Calculated properties

Within HSE06+D3, a sheet of Sc2BiSbTe6 (space group Cm) (2 layers) is found to have a cleavage energy Ecl of 0.23 J/m^2.
The (110) facet of D03 Ta3W (film thickness 6.9 Å) was studied in r²SCAN+SOC, where its E_vac − EF equals 4.87 eV.
Within PBEsol, In substituting for Pb (InPb) in monoclinic AgPb2ClBr4 (space group C2/m, #12) (on 1 of 6 sublattice sites) is found to have a substitutional energy of 1.15 eV.
Within MS-PBEl, monoclinic V5Pd (space group C2/m, #12) (remark: doubtful: it includes the strain energy of another functional's geometry) is found to have a formation enthalpy of -0.16 eV/atom.